clean GaSb(110), reaction Ga(C2H5)3(g) → Ga(C2H5)2* + C2H5* (dissociative adsorption; Ga(C2H5)2 goes to the Sb atom and C2H5 to the Ga atom) at two bonded surface atoms (bare Ga and bare Sb), 1.58 nm² cell by transition-state theory on HSE06-D3(BJ)//r²SCAN+rVV10 (remark: r2SCAN+rVV10 missed its lab check on barriers) => log10[k(400 °C)/s⁻¹], starting from the adsorbed state 9.3, log10[k(550 °C)/s⁻¹], starting from the adsorbed state 9.8, log10[k(700 °C)/s⁻¹], starting from the adsorbed state 10.2
clean Pt(111), reaction AlCl3 → AlCl2* + Cl* (dissociative adsorption), 1.07 nm² supercell by transition-state theory on rev-vdW-DF2//r²SCAN+rVV10 (remark: r2SCAN+rVV10 missed its lab check on barriers; its electronic state is in doubt) => log10[k(100 °C)/s⁻¹], starting from the adsorbed state 8.4, log10[k(200 °C)/s⁻¹], starting from the adsorbed state 9.3, log10[k(300 °C)/s⁻¹], starting from the adsorbed state 10.0, log10[k(400 °C)/s⁻¹], starting from the adsorbed state 10.4
RuAl(110) at a terrace Cl density of 1.0 per nm², etch step *RuCl2 + *Cl → RuCl3(g) (the Ru is an adatom, and takes Cl from the terrace), 1.00 nm² supercell by transition-state theory on rev-vdW-DF2//r²SCAN+rVV10 (remark: not checked against measurements; its electronic state is in doubt; r2SCAN+rVV10's magnetism here may be an artefact; the products lie above the transition state) => log10 of the rate coefficient for barrier crossing in s⁻¹ at 25 °C 0.6, log10 of the rate coefficient for barrier crossing in s⁻¹ at 250 °C 5.9, log10 of the rate coefficient for barrier crossing in s⁻¹ at 600 °C 8.8
YF$_3$(010), ligand transfer F* + Sn(acac)2 → acac* + SnF(acac), which hands acac to a top Y atom (originally bonded to 8 F), 1.66 nm² supercell by transition-state theory on r²SCAN+rVV10 (remark: this method missed its lab check on barriers; a lower path may exist; the products lie above the transition state) => log10 of the unimolecular rate constant in s⁻¹ at 150 °C, intermediate to transition state 7.4, log10 of the unimolecular rate constant in s⁻¹ at 250 °C, intermediate to transition state 8.4, log10 of the unimolecular rate constant in s⁻¹ at 350 °C, intermediate to transition state 9.1
otherwise bare Si(001)-(2×1), reaction SiH2Cl* → SiHCl* + H* (decomposition of an adsorbed fragment; the group's H moves to a surface Si atom that is three or more bonds from its site, and its Si atom bonds to a surface Si atom that is two bonds from its site) at the two atoms of one dimer (Si-SiH2Cl and Si-Cl), 2.36 nm² supercell by transition-state theory on rev-vdW-DF2//r²SCAN+rVV10 (remark: r2SCAN+rVV10 missed its lab check on barriers; a bare dimer is flat rather than buckled in some state; a spin crossing wasn't calculated; may be too high, as neighbouring dimers tilt alike at a saddle; the reference surface relaxed to a lower form) => log10 of the rate coefficient for crossing the barrier, in s⁻¹, at 400 °C 5.2
LaF$_3$(0001), ligand transfer F* + TaCl5 → Cl* + TaFCl4, which hands Cl to a top La atom (originally bonded to 9 F), 1.33 nm² supercell by transition-state theory on RPBE//r²SCAN+rVV10 (remark: r2SCAN+rVV10 missed its lab check on barriers; a higher saddle may lie on the way; a lower path may exist; other bonds change too; the saddle may be that of another motion) => log10 of the kinetic constant in s⁻¹ for the adsorbed molecule passing over the barrier at 150 °C 10.4, log10 of the kinetic constant in s⁻¹ for the adsorbed molecule passing over the barrier at 250 °C 10.9
bare wurtzite ZnO(10-10), reaction InMe3 → InMe2* + Me* (dissociative adsorption), 1.34 nm² cell by transition-state theory on HSE06-D3(BJ)//r²SCAN+rVV10 (remark: r2SCAN+rVV10 missed its lab check on barriers; a lower path may exist) => log10[k(100 °C)/s⁻¹], starting from the adsorbed state 2.9, log10[k(200 °C)/s⁻¹], starting from the adsorbed state 4.8, log10[k(300 °C)/s⁻¹], starting from the adsorbed state 6.1, log10[k(400 °C)/s⁻¹], starting from the adsorbed state 7.0
SiO$_2$(101) (α-cristobalite, 4.9 single silanols/nm²), reaction O-SiH(NMe2)2* + H2O → O-Si(NMe2)2(OH)* + H2 (co-reactant's ligand exchange; following O-H* + SiH(NMe2)3 → O-SiH(NMe2)2* + HNMe2; the grafted Si is bonded to one O of the surface), cell area 1.63 nm² by transition-state theory on rev-vdW-DF2//r²SCAN+rVV10 (remark: r2SCAN+rVV10 missed its lab check on barriers; a higher saddle may lie on the way) => base-10 log of the elementary-step rate constant, in s⁻¹, from the adsorbed initial state at 300 °C -1.2, base-10 log of the elementary-step rate constant, in s⁻¹, from the adsorbed initial state at 400 °C 0.8
otherwise clean GaAs(110) surface, reaction C2H5* + H* → C2H6(g) (recombinative desorption) at two bonded surface atoms (Ga-C2H5 and As-H), 1.35 nm² supercell by transition-state theory on r²SCAN+rVV10 (remark: this method missed its lab check on barriers; a higher saddle may lie on the way) => log10 of the rate coefficient for crossing the barrier, in s⁻¹, at 400 °C 2.3, log10 of the rate coefficient for crossing the barrier, in s⁻¹, at 550 °C 4.3, log10 of the rate coefficient for crossing the barrier, in s⁻¹, at 700 °C 5.6
a-Si$_3$N$_4$ with 4.3 NH$_2$/nm² and 4.3 NH/nm², etch step (*N)2(*NH)Si(NH2) + HF(g) → (*N)2(*NH)SiF + NH3(g) (HF replacing NH2), initial coordination shell of the reacting Si: 4 N at 1.71, 1.71, 1.81 and 1.85 Å, scissile bond 1.71 Å, supercell area 1.16 nm² by transition-state theory on RPBE//r²SCAN+rVV10 (remark: r2SCAN+rVV10 missed its lab check on barriers; a proton is already shared or passed in the adsorbed state; its edge-sharing tetrahedra may be unusually reactive; one patch of a glass that a learned potential made; one site of one small amorphous model; other bonds change too; the surface is metastable, as it has a lower form) => log base 10 of the per-second reaction rate constant of the adsorbed species at 25 °C -5.6, log base 10 of the per-second reaction rate constant of the adsorbed species at 250 °C 2.3, log base 10 of the per-second reaction rate constant of the adsorbed species at 600 °C 6.5
adsorbate-free InP(110), reaction Te (adatom) + P (top layer) → Te (top layer) + P (adatom) (an adatom's exchange into the top layer), 1.47 nm² supercell by transition-state theory on RPBE//r²SCAN+rVV10 (remark: not checked against measurements) => log10 of the rate coefficient for crossing the barrier, in s⁻¹, at 400 °C 6.0, log10 of the rate coefficient for crossing the barrier, in s⁻¹, at 550 °C 7.3, log10 of the rate coefficient for crossing the barrier, in s⁻¹, at 700 °C 8.1
otherwise adsorbate-free Si$_{0.5}$Ge$_{0.5}$(001) 2×1 surface, epitaxially strained to Si (−2.0%), reaction SiHCl* → SiCl* + H* (decomposition of an adsorbed fragment; the group's H moves to a surface Si atom that is two bonds from its site) bridging the two atoms of one dimer (Si and Si), 2.36 nm² supercell by transition-state theory on r²SCAN+rVV10 (remark: this method missed its lab check on barriers; one random arrangement of the alloy) => log10 of the rate coefficient for crossing the barrier, in s⁻¹, at 400 °C 4.9, log10 of the rate coefficient for crossing the barrier, in s⁻¹, at 600 °C 6.8, log10 of the rate coefficient for crossing the barrier, in s⁻¹, at 800 °C 8.0, log10 of the rate coefficient for crossing the barrier, in s⁻¹, at 1000 °C 8.9
hydroxylated m-HfO$_2$(-111) surface with 2.3 nm⁻² terminal and 2.3 nm⁻² bridging OH, reaction OH* + tBuOH → OtBu* + H2O (surface group's replacement), cell area 1.31 nm² by transition-state theory on rev-vdW-DF2//r²SCAN+rVV10 (remark: not checked against measurements; a lower path may exist; the barrier may be largely the molecule's release from another site; the products lie above the transition state) => base-10 log of the elementary-step rate constant, in s⁻¹, from the adsorbed initial state at 100 °C 8.9, base-10 log of the elementary-step rate constant, in s⁻¹, from the adsorbed initial state at 200 °C 9.8, base-10 log of the elementary-step rate constant, in s⁻¹, from the adsorbed initial state at 300 °C 10.4, base-10 log of the elementary-step rate constant, in s⁻¹, from the adsorbed initial state at 400 °C 10.8
amorphous InGaZnO4 with 6.9 OH per nm², reaction O-H* + ZrCl4 → O-ZrCl3* + HCl (first ligand exchange), 1.16 nm² cell by transition-state theory on rev-vdW-DF2//r²SCAN+rVV10 (remark: r2SCAN+rVV10 missed its lab check on barriers; a higher saddle may lie on the way; one patch of a glass that a learned potential made; other bonds change too; the products lie above the transition state) => base-10 log of the elementary-step rate constant, in s⁻¹, from the adsorbed initial state at 100 °C -2.1, base-10 log of the elementary-step rate constant, in s⁻¹, from the adsorbed initial state at 200 °C 1.2, base-10 log of the elementary-step rate constant, in s⁻¹, from the adsorbed initial state at 300 °C 3.3, base-10 log of the elementary-step rate constant, in s⁻¹, from the adsorbed initial state at 400 °C 4.8
GaN(10-10), with one NH2 on each top Ga and one H on each top N, reaction NH2* + N2H4 → NHNH2* + NH3 (surface group's replacement), 0.99 nm² cell by transition-state theory on HSE06-D3(BJ)//r²SCAN+rVV10 (remark: not checked against measurements; a lower path may exist) => log10[k(300 °C)/s⁻¹], starting from the adsorbed state -3.9, log10[k(400 °C)/s⁻¹], starting from the adsorbed state -1.5
otherwise Cl-covered Ge(001)-2×1, reaction NH3(g) → NH2* + H* (dissociative adsorption) at the two atoms of one dimer (bare Ge and bare Ge), 2.56 nm² cell by transition-state theory on r²SCAN+rVV10 (remark: this method missed its lab check on barriers) => log10[k(300 °C)/s⁻¹], starting from the adsorbed state -0.5, log10[k(400 °C)/s⁻¹], starting from the adsorbed state 1.5, log10[k(500 °C)/s⁻¹], starting from the adsorbed state 3.0
Br-covered Ru(10-10) (1.1 Br atoms per nm² on the terrace), etch step *Ru + *Br → RuBr(g) (the Ru is an adatom, and takes Br from the terrace), 0.92 nm² supercell by transition-state theory on RPBE//r²SCAN+rVV10 (remark: not checked against measurements; another form of the site takes a further ligand with no barrier; its electronic state is in doubt; r2SCAN+rVV10's magnetism here may be an artefact; the products lie above the transition state) => log10 of the rate coefficient for barrier crossing in s⁻¹ at 25 °C 6.0, log10 of the rate coefficient for barrier crossing in s⁻¹ at 250 °C 8.8, log10 of the rate coefficient for barrier crossing in s⁻¹ at 600 °C 10.3
HfF$_4$(100), ligand transfer F* + Sn(CH3)4 → CH3* + SnF(CH3)3, which hands CH3 to a top Hf atom (originally bonded to 6 F), 1.52 nm² supercell by transition-state theory on HSE06-D3(BJ)//r²SCAN+rVV10 (remark: r2SCAN+rVV10 missed its lab check on barriers; the products lie above the transition state) => log10 of the kinetic constant in s⁻¹ for the adsorbed molecule passing over the barrier at 150 °C 4.8, log10 of the kinetic constant in s⁻¹ for the adsorbed molecule passing over the barrier at 250 °C 6.0, log10 of the kinetic constant in s⁻¹ for the adsorbed molecule passing over the barrier at 350 °C 6.9
hydroxylated α-Al$_2$O$_3$(0001) with 15.3 bridging OH per nm², reaction O-H* + (O)2TaCl3* → (O)3TaCl2* + HCl (later ligand exchange; following O-H* + TaCl5 → O-TaCl4* + HCl and then O-H* + O-TaCl4* → (O)2TaCl3* + HCl; the grafted Ta is bonded to two O and one OH of the surface), cell area 1.37 nm² by transition-state theory on RPBE//r²SCAN+rVV10 (remark: r2SCAN+rVV10 missed its lab check on barriers) => log_10 of the elementary rate constant k in s⁻¹ for passage over the barrier at T = 100 °C 3.8, log_10 of the elementary rate constant k in s⁻¹ for passage over the barrier at T = 200 °C 5.8, log_10 of the elementary rate constant k in s⁻¹ for passage over the barrier at T = 300 °C 7.1, log_10 of the elementary rate constant k in s⁻¹ for passage over the barrier at T = 400 °C 8.0
otherwise clean AlSb(110), reaction C2H5* + H* → C2H6(g) (recombinative desorption) at two bonded surface atoms (Al-C2H5 and Sb-H), 1.61 nm² cell by transition-state theory on r²SCAN+rVV10 (remark: this method missed its lab check on barriers) => log10 of the rate coefficient for crossing the barrier, in s⁻¹, at 400 °C 4.6, log10 of the rate coefficient for crossing the barrier, in s⁻¹, at 550 °C 6.1, log10 of the rate coefficient for crossing the barrier, in s⁻¹, at 700 °C 7.1
otherwise clean GaAs(110) surface, reaction CH3* + H* → CH4(g) (recombinative desorption) at two bonded surface atoms (Ga-CH3 and Sb-H), 1.35 nm² supercell by transition-state theory on rev-vdW-DF2//r²SCAN+rVV10 (remark: r2SCAN+rVV10 missed its lab check on barriers) => log10 of the rate coefficient for crossing the barrier, in s⁻¹, at 400 °C 4.6, log10 of the rate coefficient for crossing the barrier, in s⁻¹, at 550 °C 6.1, log10 of the rate coefficient for crossing the barrier, in s⁻¹, at 700 °C 7.2
amorphous AlOF, ligand transfer F* + Ga(CH3)3 → CH3* + GaF(CH3)2, which hands CH3 to a top Al atom (originally bonded to 4 F and 2 O), 1.39 nm² cell by transition-state theory on ωB97M-V//r²SCAN+rVV10 (remark: r2SCAN+rVV10 missed its lab check on barriers; a higher saddle may lie on the way; a lower path may exist; one site of one small amorphous model; the barrier may be largely the molecule's release from another site; the products lie above the transition state; the starting site has a lower form) => log10 of the kinetic constant in s⁻¹ for the adsorbed molecule passing over the barrier at 150 °C 1.3, log10 of the kinetic constant in s⁻¹ for the adsorbed molecule passing over the barrier at 250 °C 3.3, log10 of the kinetic constant in s⁻¹ for the adsorbed molecule passing over the barrier at 350 °C 4.7
clean monoclinic WO$_3$(001), reaction MeOH → OMe* + H* (dissociative adsorption), 1.08 nm² supercell by transition-state theory on rev-vdW-DF2//r²SCAN+rVV10 (remark: r2SCAN+rVV10 missed its lab check on barriers; the saddle may be that of another motion) => log10[k(400 °C)/s⁻¹], starting from the adsorbed state 4.5
bare Ag(111), reaction ZnEt2 → ZnEt* + Et* (dissociative adsorption), 1.15 nm² cell by transition-state theory on rev-vdW-DF2//r²SCAN+rVV10 (remark: r2SCAN+rVV10 missed its lab check on barriers) => log10[k(400 °C)/s⁻¹], starting from the adsorbed state 10.2